First-principles data

Tl2GeCl2F4 in C2/m
functional: r2SCAN+rVV10
electron effective mass: 0.84 electron masses

La2Co2SnC in Immm
functional: r2SCAN meta-GGA
magnetic moment: 0.0 μB per atom

yttrium palladium bromide Y7PdBr12 in R-3
functional: r2SCAN+rVV10
hole mass (in the ab plane): 6.4 m_e
hole mass (along c): 2.3 m_e

LiRu2Ga3 in Cmmm
functional: r2SCAN meta-GGA
mean Bader charge (Li): 0.84 e
mean Bader charge (Ru): -0.78 e
mean Bader charge (Ga): 0.24 e